Compound, Space group, System, Method, Remark, Surface energy per unit area [J/m^2]
Ag2BiNi2V3O12 (110) surface, "I41/acd, No. 142", -, r2SCAN+U, -, 0.8
BaPd2Sb2 (112) surface, "P4/nmm, No. 129", -, r²SCAN, -, 0.6
NiTaVO6, C2/m, (100) surface, r²SCAN, -, 0.8
ScCdBi (001) surface, "P4/nmm, No. 129", -, r2SCAN+rVV10, -, 0.5
Tl2W3Te7I6 (11-21) surface, "P31m, No. 157", -, r2SCAN+rVV10, perhaps lowered by a distortion, 0.2
Gd4Al4O11 (010) surface, "Pm, No. 6", -, r²SCAN, -, 1.6
Sr4Ga8Ge15 (110) surface, "I-42m, No. 121", -, r2SCAN+rVV10, -, 1.1
FeNiPt (015) surface, "Imm2, No. 44", -, r²SCAN, -, 2.1